Simulation summary

With r2SCAN+rVV10, we obtain for NbSe2(0001) [P6_3/mmc] on a Co(100) [Fm-3m] substrate a shortest distance across of 2.36 Å. Calculations on P4/nmm CaHCl(001) on I-4 Cu2ZnSnS4(001), fit 2 with r2SCAN+rVV10 yield a work of separation of 0.440 J/m², a shortest distance across of 2.60 Å and an interface dipole of -0.586 eV. With r2SCAN+rVV10, we obtain for Pnma SrV2O6(001) on Fd-3m Ge(110) a work of separation of 0.699 J/m², a shortest distance across of 1.92 Å and an interface dipole of -0.326 eV. With r2SCAN+rVV10, we obtain for PrHg(110) [Pm-3m] on a BaF2(111) [Fm-3m] substrate a shortest distance across of 2.39 Å and an interface dipole of 0.973 eV. Calculations on Ti5Si3(10-10) [P6_3/mcm] on an YZn(110) [Pm-3m] substrate with r2SCAN+rVV10 yield a work of separation of 3.18 J/m², a shortest distance across of 2.57 Å and a contact potential of 0.297 eV. Calculations on Pnnm In4Se3(010) on R-3 Ba2BiSbO6(10-14) with r2SCAN+rVV10 with HSE06 band edges yield a valence offset (film less substrate) of 1.02 eV and a conduction offset (film less substrate) of -1.05 eV. Calculations on the CoAl2O4(100) [Fd-3m]/GaAs(100) [F-43m] heterojunction, fit 2 with r2SCAN+rVV10 with HSE06 band edges yield a valence offset (film less substrate) of -1.96 eV and a conduction offset (film less substrate) of 1.82 eV. With r2SCAN+rVV10, we obtain for Nb3Te4(11-20) [P6_3/m] on a Ti5Si3(0001) [P6_3/mcm] substrate a work of separation of 1.83 J/m², a shortest distance across of 2.61 Å and a contact potential of 1.73 eV.